DFT results

With N12, we obtain for cubic CoV(110) (space group Pm3̄m, no. 221) (6.1 Å thick layer) a work function Φ of 4.30 eV.

Calculations on a film with its surfaces parallel to the (101̄1) planes of Fr₂BiF₆ (around 8 Å in thickness, indices relative to the ordered structure's axes, outermost F exchanged for Cl) with hybrid DFT (HSE06) (remark: doubtful) yield a work function Φ of 6.65 eV.

With rev-vdW-DF2, we obtain for the (11-20) surface of HfTiAsP (space group P-3m1) (9.0 Å film) a work function Φ of 4.24 eV.

Calculations on cubic Ti₂MoPd(110) (space group Fm3̄m, no. 225) (8.8 Å thick layer) with HSE12s yield a work function Φ of 4.42 eV.

Calculations on trigonal BaMgAu₂Zn₂(101̄0) (space group P3̄m1, no. 164) (7.8 Å thick layer) with DFT (r2SCAN) yield a work function Φ of 2.80 eV.

With r2SCAN-L, we obtain for tetragonal BaIrPtGa₂(100) (space group P4/nmm, no. 129) (10.9 Å thick layer) a work function Φ of 3.35 eV.

With DFT (LDA), we obtain for tetragonal Pt₅Pd(110) (space group P4/mmm, no. 123) (7.8 Å thick layer) a work function Φ of 5.85 eV.

With DFT (LDA), we obtain for a film with its surfaces parallel to the (100) planes of CaCuAl (around 14 Å in thickness, indices relative to the ordered structure's axes, outermost Cu exchanged for Pt) a work function Φ of 3.84 eV.

Experiment gives Fe2O3 (γ, spinel type, Fd-3m) a work function of 3.9 eV. With DFT-PBEsol, we obtain for the (101̄1) surface of rhombohedral Fe₂O₃ (ferric oxide) (space group R3̄c, no. 167) (5.8 Å thick layer) a work function Φ of 5.24 eV.

With optPBE-vdW, we obtain for a (10-10) film of Pd2AuCuSn4 (about 11 Å thick, with Pb for the outermost Sn) a work function Φ of 4.05 eV.

Calculations on a neutral P-on-S antisite in a sheet of Ag2CdP2S6 (33-atom cell) with DFT-PBEsol yield a work function Φ of 5.80 eV.

With r2SCAN+rVV10, we obtain for tetragonal V₄CrCo(110) (space group P4/mmm, no. 123) (6.1 Å thick layer) (remark: doubtful) a work function Φ of 4.78 eV.

With DFT (LDA), we obtain for tetragonal ScZr₂Zn₅(100) (space group I4/mmm, no. 139) (11.1 Å thick layer) a work function Φ of 3.67 eV.

With DFT-PBEsol, we obtain for a (10-10) film of LaScPd2Ga2 (about 12 Å thick) a work function Φ of 4.40 eV.

With BLYP, we obtain for a (010) film of Ti3V2C5 (about 8 Å thick, with Ta for the outermost Ti) a work function Φ of 3.20 eV.

Calculations on trigonal CoAgAl₂(112̄0) (space group P3̄m1, no. 164) (8.5 Å thick layer) with hybrid DFT (HSE06) yield a work function Φ of 4.29 eV.